- TiFe₄Co₄ (110) (space group No. 139): r2SCAN meta-GGA surface energy 2.51 J/m2
- Ta2Os (space group I4/mmm), (001) surface: r2SCAN meta-GGA surface energy 3.05 J/m2
- ZrBi2 (space group Pnma), (103) surface: r2SCAN meta-GGA surface energy 0.66 J/m2
- Na₂LiBa₄AgTe₄F₄ (103) (space group No. 115): r2SCAN+rVV10 surface energy 0.55 J/m2
- Ag20Bi3RhF32 (space group I-42m), (100) surface: r2SCAN meta-GGA surface energy 0.42 J/m2
- Te₁₅SeO₄₈ (2-1-13) (space group No. 148): r2SCAN meta-GGA (remark: may be polar) surface energy 1.58 J/m2
- Hf₃NiPt₂ (111) (space group No. 63), no spin: r2SCAN meta-GGA surface energy 1.79 J/m2
- spinel Li₂NiMn₃O₈ (100), another cut: r2SCAN meta-GGA surface energy 1.35 J/m2